DFT results

| compound | symmetry | case | theory | remark | result |
|---|---|---|---|---|---|
| La2Rh3PdSn2 | P3m1 | In substituting for Sn (next to 3 Pd and 3 Rh), 1 in 8 | GGA-PBEsol | - | density of states within about 0.4 eV of the Fermi energy 0.604 states/eV per atom |
| TaIr$_7$ | Fm$\bar{3}$m | neutral vacancy on the Ir sublattice (next to 10 Ir and 2 Ta), periodic cell with 32 atoms | OFR2 | - | density of states within about 0.4 eV of the Fermi energy 0.805 states/eV per atom |
| CuBiS2 | Fdd2 | (100) surface, 7.6 Å film | HSE | - | ionization potential 4.97 eV |
| Rb2TiF5 | P4/mmm | O substituting for F (2-fold site), 1 in 20 | DFT-LDA | - | density of states within about 0.4 eV of the Fermi energy 0.354 states/eV per atom; electron spin polarization in an energy window around E$_F$ 86.60 %; total spin moment m$_s$ of the cell 3 μB; max. atomic spin moment m$_s$ 0.796 μB |
| Rb$_2$LiRhH$_6$ | P$\bar{3}$m1 | - | r²SCAN | - | V/N 15.1 Å^3/atom |
| ordered Sn$_{0.8}$Ge$_{0.2}$Te | I4 | (110) facet, 13.9 Å thick film | WC | doubtful: it includes the strain energy of another functional's geometry | γ$_{surf}$ 0.31 J/m² |
| Ba2In2O5 | C2/m | Pb substituting for In, 1 in 8 | PET-OMat-S (machine-learned potential) | - | ΔE$_{sub}$ 1.71 eV |
| Ti$_6$Co$_5$Cu | Immm | - | vdW-DF2 | - | density of states within about 0.4 eV of the Fermi energy 1.184 states/eV per atom; electron spin polarization in an energy window around E$_F$ 16.00 %; max. atomic spin moment m$_s$ 0.806 μB |
| CaGa$_2$As$_2$ | P6$_3$/mmc | Bi dopant on an As site, 3.57% Bi substitution | GGA-PBEsol | - | calculated gap between the highest occupied and lowest unoccupied levels 0.000 eV |
| Nb$_2$PdSi$_2$ | P4/mbm | Ti dopant on a Nb site, site fraction 1/12 | GGA-PBEsol | - | density of states within about 0.4 eV of the Fermi energy 0.541 states/eV per atom |
| Nb$_2$Si$_3$C$_5$ | P3m1 | Sb dopant on a Si site (site 3 of 3), 8.33% Sb substitution | r²SCAN | - | density of states within about 0.4 eV of the Fermi energy 0.324 states/eV per atom |
| Mg$_5$Ag$_4$Cu | P4/mmm | - | HSE | doubtful: it includes the strain energy of another functional's geometry | E$_f$ -0.20 eV/atom |
| Ag2ZnSiTe4 | I-42m | Ga substituting for Si, 1 in 5 | rev-vdW-DF2 | doubtful | ΔE$_{sub}$ -0.89 eV |
| pyrite-type lithium superoxide | - | - | HSE | - | density of states within about 0.4 eV of the Fermi energy 0.879 states/eV per atom |
| Al$_2$MoO$_6$ | P4$_2$/mnm | (100) facet, 9.0 Å thick film | HSE12s | - | EA 6.61 eV |
| Cs4HClBr2 | P2/m | I substituting for Cl, 1 in 4 | r²SCAN | - | a-axis length 8.716 angstrom; b lattice parameter 5.027 angstrom; unit-cell parameter c 8.737 angstrom; average bond length at the dopant site (6 nearest neighbors) 3.703 angstrom; volumetric strain based on volume per atom 2.962 % |